Computed values

r2SCAN+D3(BJ) gives C42H24N16Se2 in P-1 an incompressibility of 13 GPa.